According to DD-RSH-CAM, substitutional B on the N site (B_{N}) in alpha-trisilicon tetranitride (at the 2a Wyckoff position with 3 Si nearest neighbours, average distance 1.73 Å) has a minimum stable charge state of -2 e.
According to DD-RSH-CAM, substitutional W on the Si site (W_{Si}) in 4H-carborundum in #186 (at the 2a Wyckoff position with 4 C nearest neighbours, average distance 1.88 Å) (remark: a charge may not be stable) has a minimum stable charge state of -1 e.
According to r2SCAN+rVV10 with HSE06 band edges, substitutional Co on the In site (Co_{In}) in indium(III) phosphide (InP) (remark: a further charge may be stable; this method missed its lab check) has a minimum stable charge state of -1 e.
According to HSE, Zn on Ta's site in B-Ta2O5 in C2/c has a minimum stable charge state of -3 e.
According to HSE, substitutional S (S_{Ge}) in germanium (Ge) (remark: this method missed its lab check) has a minimum stable charge state of 0.00 e.
According to r2SCAN with HSE06 band edges, S on F's site in CaF2 in Fm-3m (remark: a further charge may be stable; this method missed its lab check) has a minimum stable charge state of -1 e.
According to r2SCAN with HSE06 band edges, the Ar interstitial (Ar_{i}) in beta-gallia in #12 (remark: the carriers may be the host's own; a lower state may be missing) has a minimum stable charge state of 0.00 e.
At the HSE level, substitutional B on the Sc site (B_{Sc}) in C-type scandium(III) oxide (Wyckoff position 24d, coordinated by 6 O at an average distance of 2.12 Å) shows a minimum stable charge state of -2 e.